First-principles data

Compound; Space group; Case; Theory; Remark; Result
additional C atom in a-W2N; -; in one cell, at the highest saddle of the easiest endless path, with nearby atoms W 2.04, W 2.05, W 2.09, W 2.13, W 2.50 Å away, without zero-point energy; PBEsol on rescaled r²SCAN geometries; "not checked against measurements; for H in metallic glasses such barriers are mostly above the measured ones; a learned potential made the glass"; "activation energy of permeation (per atom, from diamond) 1.90 eV; E_a for diffusion 3.39 eV"
cubic boron nitride; -; point defect C_N, defects of charge -1, ignoring scattering from mobile carriers; r²SCAN + T-matrix and Boltzmann transport; "this method missed its lab check on dopants that give free carriers; the defect's scattering is probably a little low"; "κ_L at 300 K with 1 × 10¹⁷ defects/cm³ 814 W m-1 K-1; phonon thermal conductivity at 300 K and a defect density of 1 × 10¹⁸ cm⁻³ 814 W m-1 K-1; κ_lat(300 K) at a defect concentration of 1×10¹⁹ cm⁻³ 813 W m-1 K-1; κ_L at 300 K with 1 × 10²⁰ defects/cm³ 799 W m-1 K-1; κ_ph (T = 300 K, n_def = 1 × 10²¹ cm⁻³) 701 W m-1 K-1"
amorphous In-Ga-Zn oxide (In:Ga:Zn = 3:2:1); -; "Zn atom (bonded to 4 O and 1 H; to 5 O without the defect; 1.92 Å from the defect) at an O vacancy holding two H (charge +2; as one H on metal and a hydroxyl; the missing O was bonded to 2 In and 1 Zn; nearest metals In at 1.9 Å, Zn at 2.3 Å, In at 2.6 Å, Ga at 2.9 Å and Ga at 3.3 Å)"; r2SCAN; "not checked against measurements; a learned potential made the glass; without the cell's charged background, about 0.2 eV higher per unit of positive charge; with the core hole its sign may differ"; "Zn 1s BE shift (initial state only) vs. mean Zn BE of the defect-free film 0.07 eV; Zn 1s BE shift (initial state only, same atom, defective minus pristine) 0.69 eV"
gas-phase ligand exchange Ir(CH2CHCHCH2)Cp + AlH3 → IrH(CH2CHCHCH2) + AlH2Cp; -; -; PBE0-D3(BJ)//ωB97X-D3(BJ); "not checked against measurements; one step's saddle wasn't found in DFT"; H(TS) − ΣH(isolated starting reactants) at 298 K for step 1 of 2 on the singlet path 25.0 kJ/mol
amorphous SiO2 with 4.1 OH per nm²; -; "reaction [C2H3O2]* + RuCp2 → C5H5* + [C2H3O2]Ru(C5H5) (RuCp2 = bis(cyclopentadienyl)ruthenium) at a full inhibitor layer of acetic acid (bound by AcOH + OH* → C2H3O2* + H2O; 3.4 per nm²), 1.45 nm² cell"; r²SCAN+rVV10; "not checked against measurements; one patch of a glass that a learned potential made; the slab has a lower form"; adsorbed-product state energy with respect to the isolated reactants 1.18 eV
F/Ru2Al3(110), Os2Al3-type substrate, one adsorbed F atom per cell; -; surface cell area 155 Å²; PBEsol + Boltzmann transport; the same calculation in r2SCAN missed its lab check on pure metals; "fraction of drift momentum lost in surface scattering, 1 - p (0 if specular) 0.529; one surface's contribution to (ρ − ρ_0)d in a thick film, averaged over all current directions 26.20 μΩ cm nm; Δρ·d per surface, thick-film limit, I ∥ [1-10] 20.08 μΩ cm nm; Δρ·d per surface, thick-film limit, I ∥ [001] 32.36 μΩ cm nm; effective diffuse-scattering area per defect 21.3 Å²; resistivity-thickness product increment from surface defects, per unit areal density (1 nm⁻²), referenced to the clean surface 10.53 μΩ cm nm"
corundum (aluminum oxide); -; point defect Ni_i, charge state +2, 2 unpaired electrons, free-carrier scattering neglected, directionally averaged; HSE06 (partly with r²SCAN force constants) + T-matrix and Boltzmann transport; "the same calculation in r2SCAN missed its lab check on dopants that give free carriers; the defect's scattering is probably a little low; leaves out scattering by the defect's spin or reorientation"; "n_defect for a 10% reduction in κ_L at 300 K 3.4e+19 cm⁻³; n_defect for a 50% reduction in κ_L at 300 K 5.8e+20 cm⁻³"
single Rh atom on freestanding monolayer h-BN with a single B vacancy whose 3 rim atoms are exchanged for O; -; -; HSE06+rVV10 on r²SCAN+rVV10 geometries; "not checked against measurements; a trap on the path costs more to leave"; trans-sheet penetration energy barrier measured from the as-landed position 1.65 eV
Lu-substituted wurtzite GaN (33.3% cation-site substitution); -; (0001) film, +1% biaxial strain, one Ga32Lu16N48 SQS; r²SCAN+rVV10; -; "effective coordination number around Ga 4.0; mean bond distance of Ga to its bonded neighbours 1.976 angstrom; effective coordination number around Lu 4.0; mean bond distance of Lu to its bonded neighbours 2.177 angstrom; effective coordination number around N 3.7; mean bond distance of N to its bonded neighbours 2.020 angstrom"
clean NiSi(010) (Pnma setting, b the shortest axis); -; "surface Ni atom (bonded to 4 Si, and to C and Al of the adsorbate; 0.3 Å above the adsorbate-free surface's top heavy atom) beside intact adsorbed AlMe3, adsorbed at an areal density of 0.89/nm²"; RPBE ΔSCF on r²SCAN+rVV10 geometries; "its lab check passed, but had no case like this; the thin slab distorts; the surface is metastable, as it has a lower form; at best metastable, as a reacted form is lower"; nickel 2p3/2 core-electron binding energy shift (ΔCEBE) from the same level in the substrate -0.53 eV
non-crystalline In–Ga–Zn oxide with [In]:[Ga]:[Zn] = 1:1:4; -; "O atom (bonded to 1 Ga and 3 Zn; 3.95 Å from the defect) at interstitial H (charge -1; as a hydroxyl; nearest metals In at 2.5 Å, Zn at 2.7 Å, Zn at 2.7 Å, Zn at 2.7 Å and Zn at 2.7 Å)"; LAK on r²SCAN geometries; "such values missed their lab check; a learned potential made the glass; metals trap two of the electrons, and in HSE06 such forms are almost never as stable as charge +1; includes a lasting rearrangement of the glass"; C_Q (e²qQ/h) of ¹⁷O 1.24 MHz
non-crystalline In–Ga–Zn oxide with [In]:[Ga]:[Zn] = 2:1:1; -; "O atom (bonded to 1 In, 1 Ga and 2 Zn; 3.09 Å from the defect) at interstitial H (charge -1; as a hydroxyl; nearest metals In at 2.5 Å, In at 2.7 Å, Zn at 2.8 Å, Zn at 2.8 Å and In at 2.9 Å)"; HSE06 on r²SCAN geometries; "such values missed their lab check; a learned potential made the glass; the structure isn't a minimum in HSE06; metals trap two of the electrons, and in HSE06 such forms are almost never as stable as charge +1; includes a lasting rearrangement of the glass"; C_Q (e²qQ/h) of ¹⁷O 4.03 MHz
Pt(111)/wz-AlN(0001)/Pt(111) heterostructure under short-circuit conditions; -; thickness = 8 cation planes, misfit strain applied to the fcc Pt electrodes, abrupt interfaces and a single domain assumed; PBEsol with a finer k-mesh on r²SCAN+rVV10 geometries; "the same calculation in HSE06 missed its lab check; an electrode reconstructed"; "electron Schottky barrier height with polarization pointing away from the interface 2.98 eV; n-type SBH (polarization into the interface) 2.97 eV; depth of the valence-band maximum below the electrode Fermi level (P away from the interface) 1.24 eV; hole barrier height for polarization directed toward the interface 1.24 eV"
adsorbate-free Pt(111) surface; -; ordered monolayer of the thiol C12H10S (R-SH → RS* + ½ H2, R = biphenyl-4-yl), 1-molecule cell, 3.75 molecules/nm²; rev-vdW-DF2; not checked against measurements; "monolayer formation energy per molecule from the uncoated substrate and the vapor (negative values favorable) -2.12 eV; energy change per unit area on reaction of the gas with the uncoated surface (negative if energy is released) -8.0 eV/nm²; work function of the surface without the monolayer 5.97 eV"
Al substituting for Ni at the asymmetric 35.4° grain boundary (1 -4 1)/(-11 -4 5) (Σ27) in CsCl-type NiAl; -; lowest arrangement found, 3.83 antisite atoms per nm²; r²SCAN + Landauer transport; this method missed its lab check on pure metals' clean boundaries; "ASR (area-specific resistance) 0.928 fΩ m²; electron reflection coefficient R (mean), (1 -4 1) side incidence 47.9 %; electron reflection coefficient R (mean), (-11 -4 5) side incidence 49.2 %; ballistic Landauer conductance per unit area 0.5230 ×10¹⁵ S/m²"
polar orthorhombic (Pca21) Hf0.5Zr0.5O2 with uncompensated vacancies on 1.56% of the O sites; -; (001) film at -2% biaxial strain, one quasi-random Hf16Zr16O63 cell, single domain, axis 1 the long one and 3 along the polarization as counted from fluorite; r2SCAN; not checked against measurements; "e33 -0.89 C/m²; e31 -0.97 C/m²; e32 -1.64 C/m²; e15 -0.06 C/m²; e24 0.82 C/m²"
amorphous InGaZnO4 (cooled at 3 K/ps); -; "Ga atom (bonded to 4 O; 3.50 Å from the defect) at an O vacancy (charge 0; the missing O was bonded to 1 In and 2 Ga; nearest metals Ga at 1.7 Å, In at 1.9 Å, Ga at 2.4 Å, In at 3.3 Å and Ga at 3.4 Å)"; r2SCAN; "not checked against measurements; a learned potential made the glass; with the core hole its sign may differ"; "Ga 1s BE shift (initial state only) vs. mean Ga BE of the defect-free film -0.19 eV; Ga 1s BE shift (initial state only, same atom, defective minus pristine) -0.07 eV"
H-passivated Si(100)-2×1 with each dimer atom bonded to one H; -; "reaction Ru(tmm)(CO)3 → Ru(tmm)(CO)2* + CO (Ru(tmm)(CO)3 = tricarbonyl(trimethylenemethane)ruthenium) at a full inhibitor layer of butylphosphonic acid (bound by BuPO3H2 + H* → PC4H10O3* + H2; 5.1 per nm²), supercell area 1.18 nm², p_gas = 10 Pa"; transition-state theory on r²SCAN+rVV10; "not checked against measurements; a surface atom is drawn up, over an unknown barrier; from a constrained structure, not a true saddle; its electronic state is in doubt; other bonds change too; the final products' energy is unknown; with estimated vibrations"; "log10(r_net / s⁻¹) per site at 150 °C, competing reactions neglected -62.4; log10(r_net / s⁻¹) per site at 250 °C, competing reactions neglected -50.3; log10(r_net / s⁻¹) per site at 350 °C, competing reactions neglected -42.1"
non-crystalline In–Ga–Zn oxide with [In]:[Ga]:[Zn] = 5:1:6; -; "O atom (neighbours Zn at 2.00 Å (which has 5 O), In at 2.16 Å (6 O), In at 2.20 Å (6 O), In at 2.21 Å (6 O); 3.61 Å from the defect) at an O vacancy holding one H (charge -1; as H on metal; the missing O was bonded to 4 In; nearest metals In at 1.7 Å, In at 2.2 Å, In at 2.3 Å, In at 2.6 Å and In at 3.7 Å)"; r2SCAN; "such values missed their lab check; a learned potential made the glass; it may ionize in a larger cell; metals trap two of the electrons, and in HSE06 such forms are almost never as stable as charge +1"; "C_Q (e²qQ/h) of ¹⁷O 2.47 MHz; asymmetry parameter η of the electric field gradient tensor 0.03"
ClF3 adsorbed on bare TiN(111), ending in Ti; -; coverage 1.08 per nm², reacted: split into Cl (on Ti) and 3 × F (on Ti), 3 Cl-F bonds opened; rev-vdW-DF2; the same calculation in r2SCAN+rVV10 missed its lab check; adsorption energy with surface reaction, referenced to the gas-phase molecule (exothermic negative) -17.86 eV
gas-phase dissociative electron attachment e⁻ + Ga(EtCp)Me2 → GaMe2⁻ + EtCp; -; -; PBE0-D3(BJ)//ωB97X-D3(BJ); not checked against measurements; thermochemical reaction threshold ΔE(0 K) 1.97 eV
Si0.5Ge0.5(100)-2×1 with 1 ML of H (one on every dimer atom); -; "surface Si atom (bonded to H and Ge, and to 2 O of the adsorbate; 0.9 Å above the adsorbate-free surface's top heavy atom) beside reacted RuO4 (split into O3Ru (on Ge and Si) and O (on Si)), adsorbed at an areal density of 0.82/nm²"; r²SCAN on r²SCAN+rVV10 geometries; "one random arrangement of the alloy; other products may be lower"; "Bader charge on Si in the ground state 2.44 e; Bader charge on Si in the core-hole state, including the charge of the hole 1.99 e"
gas-phase dissociative ionization e⁻ + Zr(OtBu) → Zr⁺ + OtBu + 2 e⁻; -; -; r²SCAN-D4//ωB97X-D3(BJ); "not checked against measurements; an atom's spin-orbit lowering may be too small"; thermochemical reaction threshold ΔE(0 K) 11.21 eV
cubic tungsten; Im-3m, #229; point defect v_W; LAK + defect scattering theory; spin-orbit coupling would change it; Δρ_0/c in the dilute limit 18.3 μΩ cm per at.%